Computed values

compound; symmetry; case; theory; remark; result
amorphous InGaZnO_x (In/Ga/Zn molar ratio 1/1/4); -; Zn atom (bonded to 4 O at 1.96 to 2.05 Å), defect-free, quenched sample 3; HSE06 on r²SCAN geometries; "such values missed their lab check; a learned potential made the glass"; ⁶⁷Zn NQCC (C_Q) 20.0 MHz
bixbyite In2O3; Ia-3; Hf on In's site, charge +1, on the In site with 6 O at 2.13 to 2.23 Å, atom: O with 1 Hf at 2.08 Å and 3 In at 2.19 to 2.30 Å, 2.1 Å from the defect; PBEsol ΔSCF on r²SCAN geometries; such values missed their lab check; ΔBE(O 1s) vs. defect-free bulk 0.58 eV
monoclinic zirconium(IV) oxide; P2_1/c; substitutional Al on the Zr site, charge -1, no free-carrier scattering, 1e20 defects/cm³; HSE06 (partly with r²SCAN force constants) + T-matrix and Boltzmann transport; "the same calculation in r2SCAN missed its lab check on dopants that give free carriers; the defect's scattering is probably a little low; the host's anharmonic force constants fit less well than usual"; "mode-averaged phonon-defect scattering rate at 1.5 THz with only the interatomic force constants (IFCs) perturbed 2.4 ns⁻¹; mode-averaged phonon-defect scattering rate at 2 THz with only the interatomic force constants (IFCs) perturbed 11 ns⁻¹; mode-averaged phonon-defect scattering rate at 3 THz with only the interatomic force constants (IFCs) perturbed 150 ns⁻¹; mode-averaged phonon-defect scattering rate at 4 THz with only the interatomic force constants (IFCs) perturbed 110 ns⁻¹; mode-averaged phonon-defect scattering rate at 6 THz with only the interatomic force constants (IFCs) perturbed 97 ns⁻¹; mode-averaged phonon-defect scattering rate at 8 THz with only the interatomic force constants (IFCs) perturbed 130 ns⁻¹"
amorphous indium-zinc oxide (1:5 In:Zn); -; "H atom (neighbours Zn at 1.67 Å (which has 4 O), Zn at 1.73 Å (4 O); nearest O at 2.18 and 2.38 Å) with the most spin in its sphere at interstitial H (charge 0; as H on metal; nearest metals Zn at 1.7 Å, Zn at 1.7 Å, Zn at 2.6 Å, Zn at 2.8 Å and Zn at 2.9 Å)"; LAK on r²SCAN geometries; "a learned potential made the glass; this form is never the stable one in HSE06"; "one-third of the trace of the ¹H hyperfine tensor 666 MHz; ¹H hyperfine interaction along the principal axis of weakest coupling 665 MHz; principal ¹H hyperfine coupling constant of intermediate magnitude 666 MHz; ¹H A-tensor principal value (largest by absolute value) 667 MHz"
gas-phase dissociation ZnCl(OMe)⁻ → Zn(OMe) + Cl⁻; -; -; ωB97M-V//ωB97X-D3(BJ); not checked against measurements; dissociation energy at 0 K 1.67 eV
rhombohedral indium(II) selenide; -; interstitial Si; DFT-HSE06; "a lower state may be missing; this method missed its lab check"; "highest stable charge state 2 e; lower end of the stable charge-state range 0.00 e"
S substituting for Al at the coincidence interface of Al-terminated θ-CuAl2(001) with Ti(0001); -; one solute atom per 1.08 nm², matched at 3:15 surface cells, rotated by 15°, Ti strained by 0.1% and -3.6%; RPBE; "not checked against measurements; an idealized interface, with no sites tried inside the Ti; the partner has distorted; a lower, rearranged form isn't counted; the interface was relaxed in a higher electronic state; the solute relaxes over 1 Å off that site"; minimum segregation energy over all sites, relative to a substitutional site in bulk CuAl2 (negative if bound) -1.72 eV
gas-phase reaction Bi(OEt)3 → BiH(OEt)2 + MeCHO; -; -; r²SCAN-D4//PBE0-D3(BJ); not checked against measurements; single-step barrier height in enthalpy at 298 K 135.9 kJ/mol
reaction acac* → CH3CCHC(CH3)O* + O* on Al/Sc-terminated Al3Sc(111); -; acac: acetylacetonate; harmonic transition-state theory on r²SCAN+rVV10//rev-vdW-DF2; the same calculation in rev-vdW-DF2 missed its lab check on barriers; "log10(kf/s⁻¹) at 200 °C 9.8; log10(kf/s⁻¹) at 300 °C 10.2; log10(kf/s⁻¹) at 400 °C 10.5; base-10 logarithm of the per-site reverse rate constant in s⁻¹ at 300 °C and unit coverages -5.3"
transition state for MoO2Br2 + cyclo[OSiH2OSiH2] → MoO2(OSiH2OSiH2Br)Br in the gas phase; -; "singlet path; second reactant: a molecular model of a siloxane ring of two Si; surface modeled: silica"; ωB97X-D3(BJ); -; "breaking Mo–Br bond length 2.65 Å; Mo-Br Mayer bond order (breaking bond) 0.59; breaking Si–O bond length 2.02 Å; Si-O Mayer bond order (breaking bond) 0.45; d(Mo–O) of the forming bond 2.02 Å; MBO of the forming Mo–O bond 0.47"
isolated neutral N–Rh diatomic system; -; lowest electronic state found, relative to the separate atoms; scalar-relativistic PBE0; not checked against measurements; "pair potential V(r) at r = 0.15 Å 10325.5 eV; pair potential V(r) at r = 0.2 Å 6065.0 eV; pair potential V(r) at r = 0.25 Å 3802.7 eV; pair potential V(r) at r = 0.3 Å 2481.4 eV; pair potential V(r) at r = 0.35 Å 1684.7 eV; pair potential V(r) at r = 0.4 Å 1187.7 eV"
hexagonal Rh5B4; P6_3/mmc; r2SCAN structure; r²SCAN+SOC; -; "(ρ₀λ)_a, constant mean free path 16.7 ×10⁻¹⁶ Ω m²; ρ₀λ product along c (constant mean free path approximation) 15.1 ×10⁻¹⁶ Ω m²; ratio λ/⟨σ⟩ of mean free path to direction-averaged conductivity (constant λ) 16.1 ×10⁻¹⁶ Ω m²"
gas-phase dissociative electron attachment e⁻ + nHexNH2 → CH3CH2CH2CH2CH2CH2NH + H⁻; -; parent molecule: hexylamine; r²SCAN-D4//ωB97X-D3(BJ); not checked against measurements; thermochemical threshold Eth(0 K) 3.32 eV
CO* on Ru(10-15); -; -; r²SCAN+rVV10//rev-vdW-DF2; the same calculation in rev-vdW-DF2 missed its lab check on binding energies; "ΔG_ads (harmonic approximation, 200 °C, 10 Pa) -1.19 eV; ΔG_ads (harmonic approximation, 300 °C, 10 Pa) -0.94 eV; ΔG_ads (harmonic approximation, 400 °C, 10 Pa) -0.69 eV"
Cu2ScAl; Fm-3m; -; DFT-r2SCAN; not checked against measurements; squared free-carrier (Drude) plasma energy 26.6 eV²
α-cristobalite SiO2(101) with 4.9 single silanols per nm²; -; "etch step (*O)2SiF2 + CHF3(g) → (*O)SiF3 + *OCHF2 (CHF3 breaking the Si-O back bond; once the site has reacted with 1 HF), 1.63 nm² cell"; HSE06-D3(BJ)//r²SCAN+rVV10; -; "calculated initial thin-slab band gap including surface states 7.72 eV; energy of the highest occupied state of the initial slab, referenced to vacuum -9.16 eV; vacuum-referenced lowest unoccupied eigenvalue of the slab prior to the step -1.44 eV; calculated electronic band gap of the thin slab in the transition structure, with surface states included 3.73 eV; calculated band gap of the thin slab with adsorbed products, including surface states 7.71 eV"
zinc-blende Ge0.5Si0.5; -; interstitial Co, with the pure elements as reservoirs; r²SCAN with HSE06 band edges; "a lower state may be missing; not checked against measurements"; "formation energy (EF = Eg/2) 1.66 eV; thermodynamically stable charge state at EF = E_VBM + Eg/2 1 e"
orthorhombic Rh5Ge3; Pbam; r2SCAN structure, axes c < a < b; LAK; -; "specific Sharvin conductance, (001) plane 0.427 ×10¹⁵ S/m²; specific Sharvin conductance, (100) plane 0.395 ×10¹⁵ S/m²; specific Sharvin conductance, (010) plane 0.301 ×10¹⁵ S/m²; specific Sharvin conductance, (110) plane 0.373 ×10¹⁵ S/m²; specific Sharvin conductance, (101) plane 0.419 ×10¹⁵ S/m²; specific Sharvin conductance, (011) plane 0.418 ×10¹⁵ S/m²"
gaseous V(NMe2)2; -; name: bis(dimethylamido)vanadium; ωB97M-V without VV10//ωB97X-D3(BJ); -; μ_tot 1.27 D
an isolated pair of neutral He and Mg atoms; -; lowest electronic state found, relative to the separate atoms; scalar-relativistic r²SCAN; not checked against measurements; "pair potential V(r) at r = 1.2 Å 5.054 eV; pair potential V(r) at r = 1.3 Å 3.602 eV; pair potential V(r) at r = 1.4 Å 2.659 eV; pair potential V(r) at r = 1.5 Å 2.030 eV; pair potential V(r) at r = 1.6 Å 1.596 eV; pair potential V(r) at r = 1.8 Å 1.049 eV"
a vacancy of Ta in amorphous TaN; -; mean over sites; DFT-r2SCAN; "not checked against measurements; a learned potential made the glass; sites were chosen for an easy hop of the host's atom"; vacancy-mediated migration barrier of an adjacent Ta atom into the empty site 1.58 eV
Si (elemental silicon); Fd-3m; periodically ordered alloy containing 1 C_Si per 8 Si lattice sites, neutral Si7C cell of symmetry P-43m, in shear on (111) along [11-2], other stresses relaxed; RPBE; -; "true stress in shear at 21% strain 6.91 GPa; true stress in shear at 24.5% strain 7.08 GPa; true stress in shear at 26.2% strain 7.02 GPa; true stress in shear at 28% strain 6.74 GPa"
AlMe3 adsorbed on bare rutile TiO2(110); -; coverage 0.87 per nm², intact; ωB97M-V//r²SCAN+rVV10; "not checked against measurements; partly dissociated, with a bond stretched by over 18%; depends on the slab's thickness; counts from the monomer, though the vapour can be largely dimers; at best metastable, as a reacted form is lower in r2SCAN+rVV10"; electronic adsorption energy ΔE_ads, exothermic negative -1.67 eV
cubic Mo (molybdenum); Im-3m; Ta substituting for Mo at the (112) coherent twin boundary; RPBE on r²SCAN geometries; not checked against measurements; ΔE_seg (site adjacent to the fault plane, nearest position, negative = segregation favored) 0.022 eV
amorphous InGaZnO_x (In/Ga/Zn molar ratio 5/1/6); -; "In atom (bonded to 5 O; 2.16 Å from the defect) at an O vacancy holding one H (charge -1; as H on metal; the missing O was bonded to 3 In; nearest metals In at 1.9 Å, In at 2.2 Å, In at 2.4 Å, In at 2.5 Å and Ga at 3.6 Å)"; DFT-r2SCAN; "such values missed their lab check, which had only other elements; a learned potential made the glass; it may ionize in a larger cell; metals trap two of the electrons, and in HSE06 such forms are almost never as stable as charge +1; includes a lasting rearrangement of the glass"; "QCC C_Q for In-115 -203 MHz; electric-field-gradient (EFG) asymmetry η 0.30"
CH2OH* → CHOH* + H* on the Al-terminated Al3Ti(110) surface; -; -; optB88-vdW//rev-vdW-DF2; the same calculation in rev-vdW-DF2 missed its lab check; Ea from the adsorbed reactant 1.08 eV
Cu(100) with 25% of its top-layer atoms replaced by Mn; -; -; DFT-PBEsol; the added element's arrangement is assumed; workfunction 4.43 eV
electron-impact ion-pair dissociation of gas-phase [LiF]2 into LiF⁺ and LiF⁻; -; -; CCSD(T)//ωB97X-D3(BJ); not checked against measurements; thermochemical threshold Eth(0 K) 13.25 eV
gas-phase dissociative electron attachment e⁻ + HfEtCl3 → HfEtCl2 + Cl⁻; -; -; B2GP-PLYP-D3(BJ)//ωB97X-D3(BJ); not checked against measurements; thermochemical threshold Eth(0 K) 1.98 eV
amorphous indium-zinc oxide (1:2 In:Zn); -; "In atom (neighbours O at 2.06, 2.08, 2.15, 2.18 and 2.40 Å; nearest metal Zn at 3.03 Å; 3.04 Å from the defect) at interstitial H (charge 0; as H on metal; nearest metals Zn at 2.2 Å, In at 2.5 Å, In at 2.6 Å, In at 2.9 Å and Zn at 3.0 Å)"; HSE06 on r²SCAN geometries; "a learned potential made the glass; the structure isn't a minimum in HSE06; this method's Ga and In couplings were 30 to 70% too small in two measured radicals; the isotropic part lacks core polarization; this form is never the stable one in HSE06"; "isotropic hyperfine constant A_iso of ¹¹⁵In -35.4 MHz; weakest principal hyperfine coupling to the indium-115 nucleus -34.5 MHz; intermediate-magnitude principal value of the ¹¹⁵In hyperfine tensor -35.1 MHz; ¹¹⁵In hyperfine coupling tensor principal component (largest in magnitude) -36.6 MHz"
ceria (ceric oxide); -; substitutional Sc on the Ce site; DFT-HSE06; "less sure for a partly filled d or f shell; r2SCAN misplaces the host's 4f levels; the host's gap may be too narrow; not checked against measurements"; "charge-state transition level (2+/+) referenced to the VBM 1.07 eV; charge-state transition level (2+/+) under the CBM 2.55 eV; charge-state transition level (+/-) referenced to the VBM 1.53 eV; charge-state transition level (+/-) under the CBM 2.09 eV"
amorphous Si3N4; -; one He atom, at one cell's lowest site, centred 2.61 Å from the nearest atom of the undisturbed glass, closest contact He to N 2.63 Å; r²SCAN+rVV10; "not checked against measurements; a learned potential made the glass"; "ΔE_sol (free gas → dissolved state, negative if exothermic) 0.11 eV; E_sol(with ZPE) − E_sol(without ZPE) 0.05 eV"